GGA-PBEsol predicts that the (010) facet of orthorhombic TaIrSi in No. 62 (3.8 Å thick film) has a mean distance to the nearest neighbour of 2.506 Å, a distance between the film's outermost nuclei of 2.674 Å and a shortest distance between two atoms of 2.496 Å.

DFT-LDA gives the (100) facet of tetragonal Ca₂CuO₂Cl₂ in No. 139 (3.8 Å thick film) a mean distance to the nearest neighbour of 2.233 Å, a distance between the film's outermost nuclei of 3.517 Å and a shortest distance between two atoms of 1.893 Å.

GGA-PBE gives the (001) facet of monoclinic Au₄Cu in No. 12 (17.5 Å thick film) a mean distance to the nearest neighbour of 2.707 Å, a distance between the film's outermost nuclei of 15.68 Å and a shortest distance between two atoms of 2.670 Å.

GGA-PBEsol gives the (001) surface of LaRhO3 in Pnma (10.9 Å film) a mean distance to the nearest neighbour of 2.080 Å, a distance between the film's outermost nuclei of 9.864 Å and a shortest distance between two atoms of 1.978 Å.

GGA-PBEsol predicts that the (010) facet of monoclinic InGa₃P₂As₂ in No. 8 (6.0 Å thick film) has a mean distance to the nearest neighbour of 2.389 Å, a distance between the film's outermost nuclei of 4.525 Å and a shortest distance between two atoms of 2.319 Å.

GGA-PBE gives the (110) surface of Cs2SnBr2I4 in Imm2 (13.7 Å film) a mean distance to the nearest neighbour of 3.051 Å, a distance between the film's outermost nuclei of 10.32 Å and a shortest distance between two atoms of 2.659 Å.

GGA-PBE predicts that the (11-20) surface of Al5P3As2 in R3m (4.0 Å film) has a mean distance to the nearest neighbour of 2.332 Å, a distance between the film's outermost nuclei of 2.598 Å and a shortest distance between two atoms of 2.302 Å.

GGA-PBEsol gives the (110) facet of orthorhombic TiGeSi in No. 43 (10.6 Å thick film) a mean distance to the nearest neighbour of 2.552 Å, a distance between the film's outermost nuclei of 8.612 Å and a shortest distance between two atoms of 2.524 Å.